Within r2SCAN+rVV10, a free-standing (210) film of 26 cation layers cut from rock salt (Fm-3m) MgO (bare) (remark: not checked against measurements) is found to have a distance between cation planes 1 and 2, counting inward from the surface (average of top and bottom faces) of 0.956 Å, a distance between cation planes 2 and 3, counting inward from the surface (average of top and bottom faces) of 0.731 Å, a distance between cation planes 3 and 4, counting inward from the surface (average of top and bottom faces) of 1.083 Å, a distance between cation planes 4 and 5, counting inward from the surface (average of top and bottom faces) of 0.909 Å, a distance between cation planes 5 and 6, counting inward from the surface (average of top and bottom faces) of 0.929 Å and a distance between cation planes 6 and 7, counting inward from the surface (average of top and bottom faces) of 0.943 Å.
Within r2SCAN + Landauer transport, the asymmetric 38.8° grain boundary (-8 -11 10)/(16 -5 -2) (Σ95) in CsCl-type NiAl (remark: this method missed its lab check on pure metals' clean boundaries; a form of nearly equal energy has another resistance) is found to have an area-normalized resistance of 0.894 fΩ m², a mean probability of electron backscattering into the (-8 -11 10) grain for incidence from that grain of 49.8 %, a mean probability of electron backscattering into the (16 -5 -2) grain for incidence from that grain of 46.1 % and a Landauer G/A of 0.5368 ×10¹⁵ S/m².
The reaction O-[C3H9Si]* + Ir(acac)3 → O-Ir(acac)2* + [C3H9Si]acac (Ir(acac)3 = tris(acetylacetonato)iridium) at a full inhibitor layer of (dimethylamino)trimethylsilane (bound by SiMe3(NMe2) + H* → SiC3H9* + C2H7N; 0.7 per nm²) on methylated amorphous SiO2 (a model of SiOCH), with 2.8 Si-CH3 and 1.4 OH per nm² (1.45 nm² cell) was studied in r2SCAN+rVV10 (remark: not checked against measurements; crowded by its periodic images; from a constrained structure, not a true saddle; one patch of a glass that a learned potential made; the slab may have a lower form), where its ΔE‡ (from the adsorbed state) equals 4.14 eV.
Within RPBE//rev-vdW-DF2, the reaction Ir(hfac)(CO)2* + H* → Ir(CO)2* + Hhfac* on Ir(111) (Hhfac: hexafluoroacetylacetone (enol), hfac: hexafluoroacetylacetonate) (remark: this method puts whole depositions too far uphill) is found to have a ΔE_rxn (species adsorbed separately) of -0.17 eV.
a 4-layer stack of InSe in AbbA BccB CbbC BccB stacking (bottom-up stacking notation, uppercase anions) was studied in HSE06 on r2SCAN+rVV10 geometries (remark: not checked against measurements), where its proportion of the conduction-band-edge state localised in layer 1 from the bottom equals 19 %, its proportion of the conduction-band-edge state localised in layer 2 from the bottom equals 31 %, its proportion of the conduction-band-edge state localised in layer 3 from the bottom equals 31 % and its proportion of the conduction-band-edge state localised in layer 4 from the bottom equals 19 %.
Within r2SCAN+rVV10, Se-site Ga in free-standing GaSe single layer (remark: such values missed their lab check) is found to have a (0/-) acceptor level above the valence band of 1.31 eV, a (0/-) acceptor level below the conduction band of 1.28 eV and an ε(0/-1) − E_vac of -4.78 eV.
A Ta–vacancy defect pair (Ta_Sn–V_Sn) in rutile SnO2 in P4_2/mnm (charge -3, atom: Ta with 6 O at 1.83 to 2.15 Å, part of the defect) was studied in r2SCAN meta-GGA, where its QTAIM atomic charge of Ta in the ground state equals 2.90 e.
Within r2SCAN meta-GGA, Si (Fd-3m) doped with 0.463 at.% substitutional In (2.3×10²⁰ cm⁻³) (periodic charge-neutral doping, pristine r2SCAN lattice constants, SOC not included) (remark: the same calculation in HSE06 missed its lab check) is found to have a computed hole-induced band gap change in the pristine host (jellium model, equal carrier density) of 0.005 eV, a conductivity effective mass of the undoped host with an equal hole concentration in jellium of 0.333 m0 and an unscreened intraband plasma energy ħω_p of the undoped host cell charged with an equal number of holes in jellium of 0.975 eV.
The reaction Ru(tmm)(CO)3 → Ru(tmm)(CO)2* + CO (Ru(tmm)(CO)3 = tricarbonyl(trimethylenemethane)ruthenium) at a full inhibitor layer of acetic acid (bound by AcOH + OH* → C2H3O2* + H2O; 5.4 per nm²) on amorphous Al2O3 with 7.2 OH per nm² (1.11 nm² cell) was studied in r2SCAN+rVV10 (remark: a surface atom is drawn up, over an unknown barrier; an unconfirmed saddle; one patch of a glass that a learned potential made; the reference layer relaxed to a lower form; the slab has a lower form), where its Bader charge on the reacting O atom in the transition state equals -1.41 e, its Bader charge on the reacting Ru atom in the transition state equals 0.89 e and its Bader charge on the reacting C atom in the transition state equals 1.16 e.
the transition state of the gas-phase ligand metathesis of MoF6 with SiH2Cl2 yielding MoClF5 and SiH2ClF (on the S = 0 spin surface) was studied in ωB97X-D3(BJ), where its unsigned imaginary frequency ν_i equals 161 cm-1 and its net charge of the first reactant fragment from Hirshfeld population analysis equals 0.00 e.
Al–CH3CH(CH2)CH3 bond cleavage in Al(CH3CH(CH2)CH3)(Cp)* to give Al(Cp)* and CH3CH(CH2)CH3* on the Al/Ir-terminated (110) surface of IrAl was studied in r2SCAN+rVV10//rev-vdW-DF2 (remark: this method puts whole depositions too far uphill), where its ΔE_rxn (species adsorbed separately) equals 0.43 eV.
[Si(C3H2O4)(OH)4]2- (solvent: water) (trigonal bipyramidal, singlet, ligand bound by 1 carboxyl O; ligand, in any protonation state: malonate) was studied in ωB97M-V/SMD//B3LYP-D4 with no outer waters, where its HOMO eigenvalue equals -9.514 eV, its LUMO energy (may be a diffuse state) equals 0.880 eV, its ΔG_solv (implicit solvent) equals -791.7 kJ mol⁻¹ and its μ (center-of-mass origin) equals 7.03 D.
A surface Ru atom (bonded to O and 9 Ru, and to I of the adsorbate; 1.1 Å below the adsorbate-free surface's top heavy atom; one of 3 alike) beside reacted HI (split into I (on Ru) and H (on Ru)) on (2×2)-O_hcp/Ru(0001) at θ_O = 0.25 (adsorbed at an areal density of 0.99/nm²) was studied in PBEsol ΔSCF on r2SCAN+rVV10 geometries (remark: its lab check passed, but had no case like this; other products may be lower), where its Ru 3d5/2 BE (vs. E_F, one-point calibration to experiment) equals 280.15 eV and its XPS chemical shift of Ru 3d5/2 from the substrate component equals 0.16 eV.
Within rev-vdW-DF2//r2SCAN+rVV10, the reaction Ga* + HfCl4(g) → [1 Hf in Ga's place, with 1 Cl adsorbed]* + GaCl3(g) at a top Ga atom (originally bonded to 3 O) on bare β-Ga2O3(010) (1.37 nm² cell) (remark: not checked against measurements; the surface is metastable, as it has a lower form) is found to have a conversion-step reaction energy (negative = exothermic) of -2.12 eV.
Si–Cl bond cleavage in SiH3-Cl by H2O in aqueous solution (associative route in pure H₂O, 3 explicit waters in addition to the reactants) was studied in DLPNO-CCSD(T)/CBS//B3LYP-D4 plus ωB97M-V/SMD solvation (remark: this method missed its lab check), where its free energy of the pre-reaction complex with respect to the isolated reactants at 25 °C equals 21.6 kJ mol⁻¹, its G(adduct intermediate) − G(separated reactants) at 25 °C equals 18.0 kJ mol⁻¹, its ΔG‡ of the second TS (Si–Cl scission with H transfer, 25 °C) measured from the separated reactants equals 33.5 kJ mol⁻¹ and its ΔG of the product complex vs. separated reactants (25 °C) equals 2.2 kJ mol⁻¹.
Within r2SCAN+rVV10//rev-vdW-DF2, Al(CH3)3_ads + MoO2I2_ads → Al(CH3)3I_ads + MoO2I_ads over Mo(321) (remark: this method puts whole depositions too far uphill) is found to have a ΔE_rxn (species adsorbed separately) of 1.46 eV.
Within r2SCAN meta-GGA, an O atom (bonded to 2 In and 1 Ga; 2.60 Å from the defect) at interstitial H (charge +1; as a hydroxyl; nearest metals Zn at 2.4 Å, In at 2.4 Å, In at 2.7 Å, In at 2.8 Å and In at 3.0 Å) in amorphous In-Ga-Zn-O (In:Ga:Zn = 4:2:3) (remark: not checked against measurements; a learned potential made the glass; without the cell's charged background, about 0.2 eV higher per unit of positive charge; with the core hole its sign may differ) is found to have an initial-state O 1s binding energy relative to the average for oxygen in the defect-free film of 0.10 eV and a change in the atom's initial-state O 1s binding energy on introducing the defect of -0.02 eV.
Er-substituted AlN in the rocksalt structure (Er cation-site fraction 25%) (no applied stress, one SQS realization with cell contents Al36Er12N48) was studied in HSE06 on r2SCAN+rVV10 geometries (remark: not checked against measurements; 4f levels left out), where its valence band top measured from that of the wurtzite phase, using anion alignment equals 0.73 eV and its conduction-band offset relative to the wurtzite phase, aligned at the anions equals -0.39 eV.
the gas-phase dissociative electron attachment e⁻ + Si(vinyl)F3 → Si(vinyl)F2⁻ + F was studied in B2GP-PLYP-D3(BJ)//ωB97X-D3(BJ) (remark: not checked against measurements), where its thermochemical reaction threshold ΔE(0 K) equals 5.28 eV.
the Σ65 (810)[001] symmetric tilt grain boundary in diamond-cubic Si was studied in HSE06 hybrid DFT (remark: not checked against measurements), where its grain-boundary energy, γ_GB equals 0.713 J/m².
An O atom (bonded to 1 In and 2 Zn; 3.63 Å from the defect) at an O vacancy holding one H (charge -1; as H on metal; the missing O was bonded to 4 In; nearest metals In at 1.7 Å, In at 2.2 Å, In at 2.3 Å, In at 2.6 Å and In at 3.7 Å) in amorphous In-Ga-Zn-O (In:Ga:Zn = 5:1:6) was studied in r2SCAN meta-GGA (remark: such values missed their lab check; a learned potential made the glass; it may ionize in a larger cell; metals trap two of the electrons, and in HSE06 such forms are almost never as stable as charge +1), where its ¹⁷O quadrupole coupling C_Q (eQV_zz/h) equals 2.91 MHz and its electric field gradient asymmetry parameter equals 0.86.
the gas-phase reaction Zn(NEt2)2 → ZnH(NEt2) + EtN=CHMe was studied in CCSD(T)//PBE0-D3(BJ) (remark: not checked against measurements), where its reaction enthalpy change, ΔH_rxn (298 K) equals 97.7 kJ mol⁻¹.
Within r2SCAN meta-GGA, a Si atom occupying an As lattice site (Si_As) in GaAs (charge -1, atom: Ga with 1 Si at 2.37 Å and 3 As at 2.47 Å, 2.4 Å from the defect) is found to have a QTAIM atomic charge of Ga in the ground state of 0.49 e and a change in Ga Bader charge relative to the perfect crystal of -0.18 e.
interstitially incorporated Y in amorphous Si4O5N2 (E_F at midgap) was studied in PBEsol on r2SCAN geometries (remark: not checked against measurements; a learned potential made the glass), where its minimum-energy charge state q equals 1 e.